ZrN (space group Fm-3m), Na migration by the interstitial mechanism
functional: PBEsol on r2SCAN geometries
remark: not checked against measurements
migration energy for three-dimensional diffusion: 1.28 eV
transition-state solution energy of Na, highest saddle, vs. elemental bulk Na: 10.16 eV

wurtzite Al$_{0.75}$Sc$_{0.25}$N doped with 8.33% B on the cation sites, (0001) film at +2% biaxial strain, one quasi-random Al32Sc12B4N48 cell
functional: r2SCAN+rVV10
Al effective coordination number: 3.9
average bond distance of Al to its bonded neighbors: 1.910 angstrom
B effective coordination number: 2.9
average bond distance of B to its bonded neighbors: 1.511 angstrom
Sc effective coordination number: 4.0
average bond distance of Sc to its bonded neighbors: 2.094 angstrom

reduced-density amorphous InGaZnO$_4$ (ρ = 4.75 g cm⁻³), O atom (bonded to 1 In, 1 Ga and 1 Zn at 1.84 to 2.09 Å), defect-free, quenched sample 3
functional: r²SCAN
remark: such values missed their lab check; a learned potential made the glass
NQCC C_Q for ¹⁷O: 4.62 MHz
quadrupolar asymmetry: 0.28

gaseous TiCl2(OMe)2, name: dichlorodimethoxotitanium
functional: ωB97M-V//ωB97X-D3(BJ)
weight of Cl-centered 3p orbitals in the vertical-ionization hole orbital: 50 %
weight of O-centered 2p orbitals in the vertical-ionization hole orbital: 38 %
weight of H-centered 1s orbitals in the vertical-ionization hole orbital: 7 %
rms radius of the hole orbital for vertical ionization: 2.3 angstrom

bare Ru(0001), reaction [C6H13S]* + Ru(EtCp)2 → EtCp* + [C6H13S]Ru(EtCp) (Ru(EtCp)2 = bis(ethylcyclopentadienyl)ruthenium) at a full inhibitor layer of hexanethiol (bound by HexSH → C6H13S* + ½ H2; 5.7 per nm²), less one molecule per cell,, 1.57 nm² cell
functional: rev-vdW-DF2//r2SCAN+rVV10
remark: not checked against measurements; an inhibitor lifts off the surface, over an unknown barrier; includes a rearrangement of the surface; the top may be a constrained point on the way into the layer
ΔE$_{TS}$ (vs. separated reactants): 3.32 eV

amorphous InGaZnO_x (In/Ga/Zn molar ratio 3/1/1), In atom (with a share of the trapped electrons; neighbours O at 2.06, 2.07, 2.18 and 2.18 Å; nearest metal In at 2.72 Å; 2.48 Å from the defect) at interstitial H (charge -1; as a hydroxyl; nearest metals Ga at 2.3 Å, In at 2.5 Å, In at 2.5 Å, In at 2.8 Å and Ga at 2.9 Å)
functional: r²SCAN
remark: not checked against measurements; a learned potential made the glass; it may ionize in a larger cell; metals trap two of the electrons, and in HSE06 such forms are almost never as stable as charge +1; includes a lasting rearrangement of the glass; without the cell's charged background, about 0.2 eV higher per unit of positive charge; with the core hole its sign may differ
initial-state indium 1s core-electron binding energy minus its mean value in the film without defects: -0.07 eV
ΔE$_B$(In 1s, initial state) with respect to the same site in the defect-free cell: -0.17 eV

defective SrTiO$_3$ in the perovskite structure with 1 O vacancy and 2 Ti-site Ga per 8 f.u., lowest arrangement found, stress-free, space group Pm, pseudocubic axes a ≤ b ≤ c
functional: PBEsol
remark: not checked against measurements; the cell is polar, so this may be a frozen ferroelectric's response; its symmetry isn't settled; omits the quantum motion that keeps real SrTiO3 non-polar; includes local shifts around the defects
point-charge polarization with formal ionic charges: 3.3 μC/cm2

Nb$_2$B$_3$ (space group Cmcm)
functional: LAK
remark: not checked against measurements
ballistic conductance per unit area across the (111) plane: 0.731 ×10¹⁵ S/m²
orientation-averaged ballistic conductance per unit area: 0.694 ×10¹⁵ S/m²

CH2CHCC adsorbed on Al/Co-terminated CoAl(110)
functional: rev-vdW-DF2
sum of net atomic Bader charges over the adsorbate: -1.39 e
adsorption-induced work function shift Δφ for a surface area of 0.91 nm² per adsorbate: -0.48 eV
ω$_{max}$ of the adsorbate (harmonic): 3038 cm-1

rs-AlN with 16.7 cation% Lu, stress-free, one quasi-random Al40Lu8N48 cell
functional: r²SCAN
remark: not checked against measurements
cell parameter a: 4.195 angstrom

Heusler LiAg$_2$In
functional: r²SCAN
remark: not checked against measurements
total EPC strength λ: 0.442
transport e-ph coupling strength λ$_{tr}$: 0.443
logarithmic mean phonon energy, ω$_{log}$: 7.34 meV

H-terminated Ge(001)-(2×1), reaction Si (second layer) + Ge (top layer) → Si (top layer) + Ge (second layer) (direct exchange between the top two layers; the two bonded atoms swap places directly, with no adatom or vacancy to help), 2.56 nm² cell
functional: rev-vdW-DF2//r2SCAN+rVV10
remark: not checked against measurements
energy of the products relative to the reactants: -0.13 eV

CsHg2 (space group Imma), r2SCAN structure, axes a < b < c
functional: PBEsol + Boltzmann transport with a constant mean free path
remark: not checked against measurements
orbital magnetoresistance with the field perpendicular to the current (three-axis average, field × mean free path = 100 T nm): 2.7 %
orbital magnetoresistance with the field perpendicular to the current (three-axis average, field × mean free path = 1000 T nm): 54 %
orbital Δρ$_∥$/ρ$_0$ averaged over three axes at Bℓ = 100 T·nm: 1.7 %
orbital Δρ$_∥$/ρ$_0$ averaged over three axes at Bℓ = 1000 T·nm: 27 %

AlN:Ca,Ta (25 and 12.5 cat%, respectively), layered hexagonal structure with the layers fixed flat, stress-free, one quasi-random Al30Ca12Ta6N48 cell
functional: LDA
remark: not checked against measurements
cell parameter a: 3.512 angstrom
cell length c: 4.291 angstrom

IrAl (space group Pm-3m), self-supporting film (orientation (100), thickness 0.75 nm), 5 atomic layers, both faces Al-terminated
functional: RPBE on rescaled r2SCAN geometries
Fermi-level DOS per atom: 0.435 states/(eV atom)

interstitial carbon impurity at the (131) twin interface in C54 TiSi$_2$, 1.37 solute atoms per nm², with a the shortest axis and c the longest
functional: LAK + Landauer transport
remark: the same calculation in r2SCAN missed its lab check on pure metals' clean boundaries; may not be converged
solute-induced increase in specific grain boundary resistance: -0.23 fΩ m²
specific resistance: 1.68 fΩ m²
1 − T̄ (T̄ = mean electron transmission probability): 51.3 %
Landauer conductance per unit area: 0.3057 ×10¹⁵ S/m²